Simulation summary

Task: estimate the r2SCAN result for SrCuAgAs2 (P4/nmm).
Answer: imaginary part of the interband dielectric function at 0.5 eV 39, imaginary part of the interband dielectric function at 0.75 eV 18, imaginary part of the interband dielectric function at 1 eV 9.5, imaginary part of the interband dielectric function at 1.25 eV 5.7, imaginary part of the interband dielectric function at 1.5 eV 4.2 and imaginary part of the interband dielectric function at 2 eV 3.1

Task: estimate the r2SCAN result for PdIn6Sn2 (Amm2).
Answer: imaginary part of the interband dielectric function at 3 eV 8.7 and imaginary part of the interband dielectric function at 5 eV 3.0

Q: What does r2SCAN give for Ta4Mo3Mn (No. 123)?
A: The imaginary part of the interband dielectric function at 0.5 eV is 72, the imaginary part of the interband dielectric function at 0.75 eV is 35, the imaginary part of the interband dielectric function at 1 eV is 40, the imaginary part of the interband dielectric function at 1.25 eV is 30, the imaginary part of the interband dielectric function at 1.5 eV is 23 and the imaginary part of the interband dielectric function at 2 eV is 19.

Q: What does r2SCAN give for La2Pd2Ge3 (No. 63)?
A: The imaginary part of the interband dielectric function at 0.5 eV is 37, the imaginary part of the interband dielectric function at 0.75 eV is 28, the imaginary part of the interband dielectric function at 1 eV is 27, the imaginary part of the interband dielectric function at 1.25 eV is 25, the imaginary part of the interband dielectric function at 1.5 eV is 15 and the imaginary part of the interband dielectric function at 2 eV is 19.

Task: estimate the r2SCAN result for Hf2CrAl3 (P63/mmc).
Answer: imaginary part of the interband dielectric function at 0.5 eV 27, imaginary part of the interband dielectric function at 0.75 eV 30, imaginary part of the interband dielectric function at 1 eV 33, imaginary part of the interband dielectric function at 1.25 eV 27, imaginary part of the interband dielectric function at 1.5 eV 28 and imaginary part of the interband dielectric function at 2 eV 24

Q: What does r2SCAN give for Y3AgGa2 (P4/mmm)?
A: The imaginary part of the interband dielectric function at 3 eV is 10 and the imaginary part of the interband dielectric function at 5 eV is 5.9.

Task: estimate the r2SCAN result for SrCoGa6 (No. 123).
Answer: imaginary part of the interband dielectric function at 3 eV 19 and imaginary part of the interband dielectric function at 5 eV 7.2

Q: What does r2SCAN give for BaIn3Sn (No. 63)?
A: The imaginary part of the interband dielectric function at 3 eV is 14 and the imaginary part of the interband dielectric function at 5 eV is 4.5.

Task: estimate the r²SCAN+rVV10 result for Ni2Te (No. 164).
Answer: imaginary part of the interband dielectric function at 3 eV 8.6 and imaginary part of the interband dielectric function at 5 eV 7.6

Q: What does r2SCAN give for SrMgAu2Zn2 (No. 164)?
A: The imaginary part of the interband dielectric function at 0.5 eV is 47, the imaginary part of the interband dielectric function at 0.75 eV is 18, the imaginary part of the interband dielectric function at 1 eV is 15, the imaginary part of the interband dielectric function at 1.25 eV is 19, the imaginary part of the interband dielectric function at 1.5 eV is 18 and the imaginary part of the interband dielectric function at 2 eV is 13.

Task: estimate the r2SCAN result for NbMn2Ni9 (No. 123).
Answer: imaginary part of the interband dielectric function at 0.5 eV 57, imaginary part of the interband dielectric function at 0.75 eV 69, imaginary part of the interband dielectric function at 1 eV 58, imaginary part of the interband dielectric function at 1.25 eV 39, imaginary part of the interband dielectric function at 1.5 eV 37 and imaginary part of the interband dielectric function at 2 eV 33

Q: What does r2SCAN give for Mg4Zn3Ga (No. 166)?
A: The imaginary part of the interband dielectric function at 0.5 eV is 98, the imaginary part of the interband dielectric function at 0.75 eV is 108, the imaginary part of the interband dielectric function at 1 eV is 50, the imaginary part of the interband dielectric function at 1.25 eV is 23, the imaginary part of the interband dielectric function at 1.5 eV is 14 and the imaginary part of the interband dielectric function at 2 eV is 6.4.

Task: estimate the r2SCAN result for Pd3Pt2Sb (No. 65).
Answer: imaginary part of the interband dielectric function at 3 eV 13 and imaginary part of the interband dielectric function at 5 eV 6.8

Task: estimate the r2SCAN result for LaPt3Sb (No. 107).
Answer: imaginary part of the interband dielectric function at 3 eV 15 and imaginary part of the interband dielectric function at 5 eV 7.2

Q: What does r2SCAN give for MgAg4Al3 (C2/m)?
A: The imaginary part of the interband dielectric function at 3 eV is 15 and the imaginary part of the interband dielectric function at 5 eV is 2.3.

Q: What does r2SCAN give for Zn2In2Sn (No. 127)?
A: The imaginary part of the interband dielectric function at 3 eV is 5.8 and the imaginary part of the interband dielectric function at 5 eV is 1.3.

Q: What does r2SCAN give for Zr2IrPd (P21/m)?
A: The imaginary part of the interband dielectric function at 3 eV is 16 and the imaginary part of the interband dielectric function at 5 eV is 12.

Task: estimate the r2SCAN result for CrNi2Cu (No. 123).
Answer: imaginary part of the interband dielectric function at 3 eV 17 and imaginary part of the interband dielectric function at 5 eV 6.8

Q: What does r2SCAN give for Mg2CuGe (No. 11)?
A: The imaginary part of the interband dielectric function at 3 eV is 21 and the imaginary part of the interband dielectric function at 5 eV is 5.0.

Q: What does r2SCAN give for La2CoPd3Ge4 (No. 99)?
A: The imaginary part of the interband dielectric function at 0.5 eV is 97, the imaginary part of the interband dielectric function at 0.75 eV is 39, the imaginary part of the interband dielectric function at 1 eV is 33, the imaginary part of the interband dielectric function at 1.25 eV is 21, the imaginary part of the interband dielectric function at 1.5 eV is 14 and the imaginary part of the interband dielectric function at 2 eV is 11.

Q: What does r2SCAN give for TiNbRhAu (P4mm)?
A: The imaginary part of the interband dielectric function at 0.5 eV is 90, the imaginary part of the interband dielectric function at 0.75 eV is 61, the imaginary part of the interband dielectric function at 1 eV is 44, the imaginary part of the interband dielectric function at 1.25 eV is 34, the imaginary part of the interband dielectric function at 1.5 eV is 29 and the imaginary part of the interband dielectric function at 2 eV is 22.

Task: estimate the r2SCAN result for Sc2MgGa2 (No. 127).
Answer: imaginary part of the interband dielectric function at 0.5 eV 75, imaginary part of the interband dielectric function at 0.75 eV 45, imaginary part of the interband dielectric function at 1 eV 21, imaginary part of the interband dielectric function at 1.25 eV 21, imaginary part of the interband dielectric function at 1.5 eV 21 and imaginary part of the interband dielectric function at 2 eV 16

Q: What does r2SCAN give for LuRhGe (No. 62)?
A: The imaginary part of the interband dielectric function at 3 eV is 13 and the imaginary part of the interband dielectric function at 5 eV is 7.9.

Q: What does r2SCAN give for Y5HfIr6 (Cmmm)?
A: The imaginary part of the interband dielectric function at 0.5 eV is 75, the imaginary part of the interband dielectric function at 0.75 eV is 62, the imaginary part of the interband dielectric function at 1 eV is 42, the imaginary part of the interband dielectric function at 1.25 eV is 27, the imaginary part of the interband dielectric function at 1.5 eV is 18 and the imaginary part of the interband dielectric function at 2 eV is 10.

Task: estimate the r2SCAN result for Pb2Sb2O7 (No. 227).
Answer: imaginary part of the interband dielectric function at 3 eV 0.61 and imaginary part of the interband dielectric function at 5 eV 2.6

Task: estimate the r2SCAN result for CoNi (No. 129).
Answer: imaginary part of the interband dielectric function at 0.5 eV 69, imaginary part of the interband dielectric function at 0.75 eV 52, imaginary part of the interband dielectric function at 1 eV 40, imaginary part of the interband dielectric function at 1.25 eV 29, imaginary part of the interband dielectric function at 1.5 eV 25 and imaginary part of the interband dielectric function at 2 eV 20

Q: What does r2SCAN give for Pd3B (No. 44)?
A: The imaginary part of the interband dielectric function at 3 eV is 11 and the imaginary part of the interband dielectric function at 5 eV is 5.3.

Task: estimate the r2SCAN result for PdPtZnGa (No. 216).
Answer: imaginary part of the interband dielectric function at 3 eV 6.1 and imaginary part of the interband dielectric function at 5 eV 5.9

Task: estimate the r2SCAN result for YbPd2Si (Pnma).
Answer: imaginary part of the interband dielectric function at 3 eV 11 and imaginary part of the interband dielectric function at 5 eV 5.6

Q: What does r2SCAN give for Hf2NiC (No. 63)?
A: The imaginary part of the interband dielectric function at 0.5 eV is 35, the imaginary part of the interband dielectric function at 0.75 eV is 22, the imaginary part of the interband dielectric function at 1 eV is 18, the imaginary part of the interband dielectric function at 1.25 eV is 13, the imaginary part of the interband dielectric function at 1.5 eV is 13 and the imaginary part of the interband dielectric function at 2 eV is 18.

Q: What does r2SCAN give for ScZr2Ir4Zn (R-3m)?
A: The imaginary part of the interband dielectric function at 0.5 eV is 55, the imaginary part of the interband dielectric function at 0.75 eV is 32, the imaginary part of the interband dielectric function at 1 eV is 33, the imaginary part of the interband dielectric function at 1.25 eV is 36, the imaginary part of the interband dielectric function at 1.5 eV is 21 and the imaginary part of the interband dielectric function at 2 eV is 15.

Task: estimate the r2SCAN result for Pd5Cu4Au (No. 123).
Answer: imaginary part of the interband dielectric function at 3 eV 10 and imaginary part of the interband dielectric function at 5 eV 5.5